rhombohedral K₅F₃Cl₂ (space group R3̄m), at a pressure of 3 GPa | DFT-PBEsol | electron effective mass 0.49 m_e
rhombohedral InAlO₃ (space group R3) | DFT-PBE | electron effective mass 0.28 m_e
cubic perovskite calcium stannate (space group Pm3̄m) | DFT-r2SCAN | electron effective mass 0.25 m_e
trigonal Sc₂InGaN₄ (space group P3m1) | DFT-PBE | electron effective mass 0.20 m_e
monoclinic ordered Sn₀.₅Si₀.₅O₂ (space group P2₁), uniaxial [100] strain of +3.6%, laterally clamped | AM05 | electron effective mass 0.57 m_e
NaLaHf2O6 (space group Fm-3m) | DFT-r2SCAN (remark: doubtful) | electron effective mass 3.52 m_e
Ga4Al2SbPAs4 (space group C2), +2% biaxial strain in the (001) plane | DFT-PBEsol | electron effective mass 0.05 m_e
rhombohedral MgCd₃SSe₃ (space group R3m) | DFT-PBEsol | electron effective mass 0.10 m_e
rhombohedral AlB₄N₅ (space group R3m), (101̄0) biaxial strain, ε = -1% | GFN1-xTB (tight binding) (remark: doubtful) | electron effective mass 2.30 m_e
wurtzite magnesium oxide (space group P6₃mc), at a pressure of 1.5 GPa | WC | electron effective mass 0.35 m_e
4H-silicon carbide, (0001) biaxial strain, ε = -1% | WC | electron effective mass 0.35 m_e; vs measured: unstrained SiC (4H, P63mc): electron mass = 0.36 m_e (conductivity)
trigonal Li₂Ca₂Mg₂O₅ (space group P3̄m1) | DFT-PBE | electron effective mass 0.96 m_e
trigonal GaAl₂N₃ (space group P3m1), uniaxially strained by +3% along [0001] | r2SCAN+D3(BJ) | electron effective mass 0.25 m_e
arsenopyrite iron arsenic sulfide, (100) biaxial strain, ε = -3% | optB88-vdW | electron effective mass 2.29 m_e
rhombohedral LaSb₂FeO₆ (space group R3) | DFT-PBE (remark: doubtful) | electron effective mass 6.39 m_e
tetragonal Li₆O₂ClBr (space group P4/mmm), (001) biaxial strain, ε = +1% | TPSS (remark: doubtful) | electron effective mass 0.43 m_e